Calculated properties

Task: estimate the r²SCAN result for InGa3P2Sb2 (Cmm2) (Cmm2 order).
Answer: a-axis length 8.309 Å, b 8.363 Å, c 5.921 Å, theoretical density 5.080 g/cc and average nearest-neighbor distance 2.497 Å

Task: estimate the MACE-MPA-0 (machine-learned potential) result for TiW3CN3 (P3m1).
Answer: cell volume per atom 10.0 Å^3/atom

Task: estimate the HSE12s result for trigonal Al2GaN2As (P3m1) (under biaxial strain of +1.5% in the (10-10) plane).
Answer: density of states within about 0.4 eV of the Fermi energy 0.090 states/eV per atom

Q: What does OFR2 give for hexagonal TaTi2C (P63/mmc)?
A: The cell volume per atom is 14.1 Å^3/atom.

Q: What does r²SCAN give for orthorhombic Pt4Rh3 (Immm) (under an applied pressure of 2 GPa)?
A: The cell volume per atom is 14.6 Å^3/atom.

Q: What does LDA give for orthorhombic Ni3Cr (Pmmm) (under biaxial strain of +1.5% in the (001) plane)?
A: The calculated band gap is 0.00 eV.

Q: What does HSE06 give for trigonal Cd5MgSeTe5 (P3m1)?
A: The calculated band gap is 1.58 eV.

Task: estimate the r2SCAN+rVV10 result for TiNiAl6 (C2/m) (at 10 GPa).
Answer: calculated band gap 0.00 eV